Computed values

formula  symmetry  case  functional  remark  result  expt.
PbSnSe₂  R-3m, no. 166  (11-20) facet, thickness t = 8.7 Å  optB88-vdW  -  ionization energy 4.74 eV  -
β-tin silicon  I4₁/amd, no. 141  (001) facet, thickness t = 5.3 Å  DFT-LDA  -  nearest-neighbor distance averaged over all atoms 2.379 Å; distance between the top and bottom atomic planes of the slab 3.146 Å; smallest interatomic separation 2.379 Å  -
HfPtSe4  C2/m  sheet, 2 layers  PBE+D3(BJ)  -  ionization energy 5.16 eV  -
Cr3Si-type Mo₃Al  -  -  GGA-PBEsol  -  near-Fermi-level density of states (DOS, window half-width ≈ 0.4 eV) 0.427 states/eV per atom  -
Sb₂Te₃ (antimony(III) telluride)  Pnma, no. 62  sheet, 1-layer  PBE+D3(BJ)  -  nearest-neighbor distance averaged over all atoms 2.920 Å; vertical height h between the lowest and highest atoms 6.589 Å; lattice parameter along the a axis 4.237 Å; cell length b 10.35 Å  -
TiN (titanium nitride)  -  -  DFT-LDA  -  near-Fermi-level density of states (DOS, window half-width ≈ 0.4 eV) 0.381 states/eV per atom; Voigt–Reuss–Hill shear modulus 204.6 GPa; modulus of elasticity (Hill average) 507.4 GPa; elastic stiffness coefficient c11 666.5 GPa; elastic stiffness coefficient c12 154.9 GPa; elastic stiffness coefficient c44 176.1 GPa  shear modulus = 173 GPa (Brillouin scattering), Young's modulus = 345 GPa, C11 = 625 GPa (cubic), C12 = 171 GPa (cubic), C44 = 163 GPa (cubic)
NaLiAl2S4  P3m1  (11-20) surface, 9.6 Å film  GGA-PBE  -  ionization energy 5.79 eV  -
MgZnO₂  P3m1, no. 156  (11-20) facet, thickness t = 9.8 Å  GGA-PBEsol  -  electron affinity 3.71 eV  -
NaLiTa₂O₆  R3, no. 146  -  r²SCAN+D3(BJ)  -  maximum phonon frequency at Γ (simulation cell) 804.5 cm-1  -
Sc₆GaN₇  Immm, no. 71  Zr-for-Sc substitution (ZrSc) (site 2 of 3), 8.33% Zr-doped  GGA-PBEsol  -  computed HOMO-LUMO gap 0.000 eV  -
Cd₂SSe  R-3m, no. 166  (11-20) facet, thickness t = 4.0 Å  GGA-PBEsol  doubtful: it includes the strain energy of another functional's geometry  γ_surf 0.53 J m⁻²  -
Ge₅Si₃  R3m, no. 160  Sb-for-Si substitution (SbSi) (site 1 of 3), 1-in-12 replacement  GGA-PBEsol  -  substitution energy 0.79 eV  -
NaLiC₂  C2, no. 5  neutral missing C atom (VC) (site 3 of 3), calculated in a cell of 24 atoms  rev-vdW-DF2  -  net spin magnetization integrated over the cell 2 Bohr magnetons; maximum atom-resolved spin moment 0.740 Bohr magnetons  -
CoCu  P-3m1, no. 164  -  SevenNet-l3i5 (machine-learned potential)  -  K0 201 GPa  -
Fe₂Pt₈CoNi₅  I-42m, no. 121  -  DFT-LDA  -  near-Fermi-level density of states (DOS, window half-width ≈ 0.4 eV) 1.150 states/eV per atom; degree of spin polarisation around EF -29.37 %; maximum atom-resolved spin moment 2.898 Bohr magnetons  -
BiSc₃Se₂Te₂S₂  -  sheet  DFT-LDA  doubtful  ionization energy 6.01 eV  -
Cd₄HgS₅  Cm, no. 8  neutral missing S atom (VS) (site 3 of 5), supercell size: 30 atoms, reference: pure elements  GGA-PBE  -  defect formation energy 1.88 eV  -
Cs2PdHgI3Cl3  Fmm2  -  SevenNet-0 (machine-learned potential)  doubtful: the cell and its end members may not have kept one structure  energy relative to the composition-weighted average of Cs₂PdHgCl₆ and Cs₂PdHgI₆ in their I4/mmm forms 9.046 meV per atom  -
Nb₃Te₄  P6₃/m, no. 176  (0001) facet, thickness t = 5.5 Å  optB88-vdW  doubtful: it includes the strain energy of another functional's geometry  γ_surf 0.78 J m⁻²  -
MoS₂ (molybdenum disulphide)  -  P-for-S substitution (PS) in a sheet, 12.5% P-doped  GGA-PBEsol  -  vertical height h between the lowest and highest atoms 3.131 Å; average bond length at the dopant site (3 nearest neighbors) 2.412 Å; relative change in area per atom 1.243 %  -
Cs₃KF₄  Pm-3m, no. 221  -  GGA-PBEsol  -  elastic-constant Debye temperature TD 187.7 K  -
AlBN₂  P3m1, no. 156  (11-20) facet, thickness t = 8.6 Å  GGA-PBEsol  -  nearest-neighbor distance averaged over all atoms 1.593 Å; distance between the top and bottom atomic planes of the slab 7.455 Å; smallest interatomic separation 1.441 Å  -
AgAl  R-3m  (11-20) surface, 7.4 Å film  GGA-PBE  -  computed energy gap 0.00 eV  -
InCl (indium(I) chloride)  Cmcm, no. 63  (001) facet, thickness t = 9.0 Å  GGA-PBEsol  -  γ_surf 0.17 J m⁻²  -